Crystal & Case & Method & Remark & Result \\
\hline
F_O in amorphous In-Ga-Zn-O (In:Ga:Zn = 10:1:1) & at an O site originally bonded to Ga at 1.86 Å, In at 2.18 Å, In at 2.24 Å, In at 2.28 Å, Fermi level at the conduction band minimum, against ½F2 and ½O2 & DD-PBE0 & a learned potential made the glass; not checked against measurements; one site in one model & formation energy (charge -1) 0.28 eV \\
polar orthorhombic (Pca21) Hf0.5Zr0.5O2 with La on 6.25% of the cation sites and compensating vacancies on 1.56% of the O sites & clamped to the polar phase's (111) plane at +1% biaxial strain, in its own lowest orientation, one quasi-random Hf15Zr15La2O63 cell & r²SCAN+rVV10 & not checked against measurements & calculated band gap (counting any defect levels) 3.94 eV \\
amorphous mixed oxide of indium, gallium and zinc in the atomic proportions 2:1:1 & O atom (neighbours Ga at 1.87 Å (which has 5 O), In at 2.09 Å (4 O), In at 2.19 Å (5 O); 1.52 Å from the defect) at an O vacancy (charge +2; the missing O was bonded to 2 In, 1 Ga and 1 Zn; nearest metals In at 2.1 Å, Zn at 2.4 Å, Ga at 2.4 Å, In at 2.7 Å and In at 3.5 Å) & LAK ΔSCF on r²SCAN geometries & not checked against measurements; a learned potential made the glass; the structure isn't a minimum in HSE06; without the cell's charged background, about 0.2 eV higher per unit of positive charge & core-level O 1s binding-energy shift (relative to its element's mean in the defect-free film) 0.67 eV \\
cubic zinc(II) selenide & interstitial nitrogen atom & G0W0@r²SCAN + r²SCAN relaxation energies & a lower state may be missing; the host's gap may be too narrow; not converged with the cell's size; not checked against measurements & transition level above valence band (0/-1) 2.12 eV \\